r2SCAN meta-GGA predicts that InV2Cl6 in P-31m has a Curie temperature of 178 K, a mean field temperature of 206 K, a Curie Weiss temperature of 206 K, a magnon bandwidth of 54 meV, a spin wave stiffness of 310 meV Å² and an exchange stiffness of 3.0 pJ/m.
r2SCAN meta-GGA predicts that ZnNi2IrO6 in R3 has a Curie temperature of 284 K, a mean field temperature of 432 K, a Curie Weiss temperature of -565 K, a magnon bandwidth of 144 meV, a spin wave stiffness of 1000 meV Å² and an exchange stiffness of 3.9 pJ/m.